First-principles data

Ga1 In1 O4 Zn1 (No. 160), Al_Zn, ordered structure, +1 charge state, defect concentration 1×10²⁰ cm⁻³, electron-phonon scattering neglected | HSE06 (partly with r2SCAN force constants) + T-matrix and Boltzmann transport (remark: the same calculation in r2SCAN missed its lab check on dopants that give free carriers; the defect's scattering is probably a little low; the real, disordered material conducts heat much less well) | average rate of phonon scattering by defects at 0.5 THz from bond-stiffness changes alone 0.0063 ns⁻¹ | average rate of phonon scattering by defects at 1 THz from bond-stiffness changes alone 0.098 ns⁻¹ | average rate of phonon scattering by defects at 1.5 THz from bond-stiffness changes alone 0.60 ns⁻¹ | average rate of phonon scattering by defects at 2 THz from bond-stiffness changes alone 2.6 ns⁻¹ | average rate of phonon scattering by defects at 3 THz from bond-stiffness changes alone 18 ns⁻¹ | average rate of phonon scattering by defects at 4 THz from bond-stiffness changes alone 27 ns⁻¹
(2×1) Si(100) with H on every dimer atom, one each, etch step (*Ge)(*Si)(*SiH)SiF + HF(g) → (*Ge)(*Si)SiF2 + *SiH2 (HF breaking the Si-Si dimer bond; Ge in place of one of the site's Si neighbours), lateral cell area of 1.18 nm² | ωB97M-V//r2SCAN+rVV10 with a CCSD(T) cluster correction (remark: r2SCAN+rVV10 missed its lab check on barriers) | reaction barrier with respect to the adsorbed reactant 1.76 eV | apparent activation barrier relative to the separated reactants 1.41 eV | transition-state energy relative to the final state, ETS − EFS 2.98 eV
bare Ru(0001) surface versus a methylated amorphous SiO2 surface used to model SiOCH, with 2.8 Si-CH3 and 1.4 OH per nm², initial uptake of (ethylcyclopentadienyl)(pyrrolyl)ruthenium after the inhibitor aniline (100 Pa; a full layer wherever it stays), precursor pressure of 10 Pa | transition-state theory on optB88-vdW//r2SCAN+rVV10 (no better than guessing on published processes) (remark: r2SCAN+rVV10 missed its lab check on sticking probabilities; first steps on ideal surfaces, not a film's selectivity; one patch of a glass that a learned potential made; the slab may have a lower form; this approach missed its lab check on selectivity; uptake on Ru(0001) may be too high; uptake on SiOCH is rough) | log10 of the uptake selectivity for Ru(0001) over SiOCH (ratio of rates) at 150 °C 10.0 | log10 of the uptake selectivity for Ru(0001) over SiOCH (ratio of rates) at 250 °C 8.2 | log10 of the uptake selectivity for Ru(0001) over SiOCH (ratio of rates) at 350 °C 7.0
Co1 Si2 (No. 225), Ge_Si | DFT (PBEsol) (remark: not checked against measurements) | E_f − E_f,min for Ge sites, Co-rich limit bounded by zero native defect formation energy 0.00 eV | E_f − E_f,min for Ge sites, Si-rich limit bounded by zero native defect formation energy 0.21 eV | formation energy above that of the most favorable Ge site, for chemical potentials at the middle of their allowed range 0.00 eV
4H-SiC (No. 186), C_i–As_Si pair, 4H polytype, charge 0, spin 1/2, on the hexagonal site of Si, about Cs symmetry, nucleus: C with 4 Si at 1.85 to 1.91 Å, 2.64 Å from the atom with the most spin, mean of 2 alike | PBEsol on HSE06 geometries | ¹³C Fermi contact term a 24.3 MHz | ¹³C anisotropic hyperfine parameter b (A∥ = a + 2b) 2.89 MHz | spin density integrated over the atom's Voronoi cell 0.028 electrons
substitutional In at a top-layer Si site of the Si-terminated tetragonal MoSi2(112) surface | rev-vdW-DF2 (remark: this method missed its lab check on pure metals) | ΔE for host + InH3(g) → host with In in place of one Si + 3/2 H2(g) + Si(s) -2.23 eV | seg. energy (ref. like site at depth 4.4 Å, negative favors this site) -2.29 eV
hydroxylated (0001) surface of α-quartz SiO2, initially with 9.7 geminal silanol groups nm⁻², after adsorbing 0.7 HF nm⁻², lateral cell area of 1.44 nm² | r2SCAN+rVV10 | mean net atomic charge (Bader) of added H with 1 O neighbours 0.59 e | average H–O distance for added H with 1 bonded O neighbours 0.960 Å
ordered Hf0.5Zr0.5O2 (No. 4), P_Zr, alloy with an ordered atomic arrangement | hybrid DFT (HSE06) | minimum P–O interatomic distance in charge state +1 1.56 Å | displacement of P from the lattice site in charge state +1 0.26 Å | minimum P–O interatomic distance in charge state -1 1.64 Å | displacement of P from the lattice site in charge state -1 0.59 Å
amorphous multicomponent oxide with In, Ga and Zn cations in a mole ratio of 4:2:3, In atom (neighbours O at 2.12, 2.12, 2.15, 2.17 and 2.24 Å; nearest metal In at 2.98 Å; 2.57 Å from the defect) at an O vacancy (charge +1; the missing O was bonded to 3 In and 1 Zn; nearest metals Zn at 2.0 Å, In at 2.1 Å, In at 2.6 Å, In at 3.1 Å and Zn at 3.6 Å) | LAK on r2SCAN geometries (remark: not checked against measurements; a learned potential made the glass; it may ionize in a larger cell; the isotropic part lacks core polarization; this form is never the stable one in HSE06) | A_iso(¹¹⁵In) 211 MHz | ¹¹⁵In hyperfine coupling tensor principal component (smallest in magnitude) 205 MHz | ¹¹⁵In A-tensor principal value (middle by absolute value) 205 MHz | principal ¹¹⁵In hyperfine coupling constant of greatest magnitude 224 MHz
gas-phase electron-impact dissociative ionization e + SiH3(NCO) → SiH2(NCO)⁺ + H + 2e | ωB97M-V//ωB97X-D3(BJ) (remark: not checked against measurements) | reaction threshold energy from thermochemistry at 0 K 11.37 eV
gas-phase reaction WOF4(PH3) → WOF4 + PH3 | r2SCAN-D4//PBE0-D3(BJ) (remark: this method missed its lab check) | BDE at 298 K 42.5 kJ/mol
SiO2 on biaxially strained Si0.75Ge0.25(001) (in-plane lattice constant of Si), Si dangling bond (backed by two Si and one Ge, a model of the Pb1 centre) near the interface, 1.0 Å into the Si0.75Ge0.25 from interface 1, total charge 0, reaction: Si• + HF → Si-F + H | hybrid DFT (HSE06) (remark: one path at one site in one model; an end point may not be fully relaxed; the path dips below its start; not checked against measurements) | reaction energy, ΔE 0.67 eV